Simulation summary

The Ga_{As}–N_{As} complex in GaAs (charge -1, spin 1/2, about C1 symmetry, nucleus: As with 4 Ga at 2.46 to 2.51 Å, 3.88 Å from the atom with the most spin) was studied in HSE06 (remark: the isotropic part lacks core polarization; in a test radical the isotropic part was over 25% off the all-electron value), where its Fermi contact hyperfine constant of ⁷⁵As equals 48.2 MHz and its ⁷⁵As anisotropic HFCC (A∥ − A_iso)/2 equals 21.3 MHz.